With r²SCAN+rVV10, we obtain for Mg2C3 (space group Pnnm) (at 12 GPa) an electron band mass of 0.44 m_e. Calculations on Al2NiRuCo4 (space group Cmmm, #65) with PBEsol yield an E_f of -0.19 eV atom⁻¹. With r²SCAN+D3(BJ), we obtain for Al2In4NAs5 (space group P3m1, #156) (remark: doubtful: it includes the strain energy of another functional's geometry) an E_f of -0.34 eV atom⁻¹. With PBEsol+D3(BJ)-ATM, we obtain for carbon dioxide (space group P42/mnm, #136) a lowest optical phonon frequency at Γ (imaginary shown as negative) of 84.07 cm^-1.